DFT results

| formula | case | theory | remark | result |
|---|---|---|---|---|
| (0001) surface of GaN, three quarters of its topmost gallium atoms capped by NH2 and the remainder by NH3, following adsorption of 5.7 HF per square nanometer | reaction HF(g) → HF(surface, split or whole), periodic surface cell, 1.05 nm² in area | r2SCAN+rVV10 | not checked against measurements; the polar slab has an unscreened field | ΔEr averaged over coverage from 0 to this value -1.43 eV; mean ΔE_rxn from 3.8 nm⁻² up to this coverage -1.38 eV |
| initially clean α-Al2O3(1-102) surface with 1.6 O atoms per nm² each replaced by 2 Cl | reaction O(surface) + 2 HCl(g) → 2 Cl(surface) + H2O(g), periodic surface cell, 1.22 nm² in area | HSE06//r2SCAN+rVV10 | not checked against measurements; a rebuilt layer, which a real surface needn't reach | ΔEr averaged over coverage from 0 to this value -1.12 eV; mean ΔE_rxn from 0.8 nm⁻² up to this coverage -1.33 eV |
| initially bare 4H-SiC(11-20) after adsorption of 11.2 H per nm² | reaction H(g) → H(surface), periodic surface cell, 1.07 nm² in area | RPBE//r2SCAN+rVV10 | r2SCAN+rVV10 missed its lab check on metals | ΔEr averaged over coverage from 0 to this value -3.39 eV |
| initially bare Si0.5Ge0.5(100), with buckled dimers (p(2×2)), after adsorbing 9.8 O per nm² | reaction H2O(g) → O(surface) + H2(g), 1.23 nm² cell | rev-vdW-DF2//r2SCAN+rVV10 | r2SCAN+rVV10 missed its lab check on metals; a rebuilt layer, which a real surface needn't reach; one random arrangement of the alloy | ΔEr averaged over coverage from 0 to this value -1.58 eV |
| F/Si(111), coverage 3.9 F nm⁻², adsorbed on the clean 2×2 adatom/rest-atom reconstruction | reaction F(g) → F(surface), periodic surface cell, 1.53 nm² in area | rev-vdW-DF2//r2SCAN+rVV10 | r2SCAN+rVV10 missed its lab check on metals | ΔEr averaged over coverage from 0 to this value -5.75 eV |
| I/Ge(100), coverage 12.5 I nm⁻², adsorbed on the clean p(2×2) buckled-dimer reconstruction | reaction 1/2 I2(g) → I(surface), periodic surface cell, 1.28 nm² in area | RPBE//r2SCAN+rVV10 | r2SCAN+rVV10 missed its lab check on metals; a lower structure may exist; a rebuilt layer, which a real surface needn't reach | ΔEr averaged over coverage from 0 to this value -0.56 eV; mean ΔE_rxn from 9.4 nm⁻² up to this coverage -0.28 eV |
| bare Au(111) following chlorine adsorption, 20.6 × 10¹⁴ cm⁻² Cl added | reaction 1/2 Cl2(g) → Cl(surface), periodic surface cell, 0.87 nm² in area | r2SCAN+rVV10 | this method missed its lab check; a lower structure may exist; a rebuilt layer, which a real surface needn't reach | ΔEr averaged over coverage from 0 to this value -0.75 eV; mean ΔE_rxn from 13.7 nm⁻² up to this coverage -0.48 eV |